monoclinic HfO₂ (P2₁/c), F-F pair (F(O)–Fᵢ), charge +1, spin 1/2, on the O site with 3 Hf at a mean 2.08 Å, about C1 symmetry, nucleus: O with 1 F at 2.13 Å, 3 Hf at 2.16 to 2.22 Å and 1 O at 2.22 Å, with the most spin by DFT-HSE06 (remark: a lower, rearranged state exists) -> isotropic hyperfine parameter a for ¹⁷O -66.5 MHz, ¹⁷O axial hyperfine parameter b with A∥ = a + 2b -114 MHz, eQV_zz/h at the ¹⁷O nucleus -11.3 MHz, asymmetry parameter η 0.20, atomic spin population (Voronoi partitioning) 0.707 electrons, s-projected spin magnetization within the atom's PAW sphere 0.013 electrons
polar Pca2₁ phase of Hf₀.₅Zr₀.₅O₂ with 6.25 cat.% Sn, unstressed, disorder represented by a single Hf₁₅Zr₁₅Sn₂O₆₄ quasirandom cell by DFT-HSE06 -> mean static dielectric constant at fixed strain 22.9, static dielectric tensor component ε_11 at fixed strain, with 1 along the long axis a 19.2, ε_22(0), electronic plus ionic, at fixed strain 24.5, static dielectric constant along the polar c axis at fixed strain 24.9
gas-phase dissociative ionization e⁻ + AlH2(NEt2) → AlH(NEt2) + H⁺ + 2 e⁻ by r2SCAN-D4//ωB97X-D3(BJ) (remark: not checked against measurements) -> E_th (thermochemical, 0 K) 17.05 eV
tetragonal P42/nmc ZrO₂ with Sc and Mo substituting 6.25% and 3.12% of the cations, respectively, unstressed, disorder represented by a single Zr₂₉Sc₂MoO₆₄ quasirandom cell by DFT-PBEsol (remark: not checked against measurements) -> one third of the trace of the optical dielectric tensor 5.63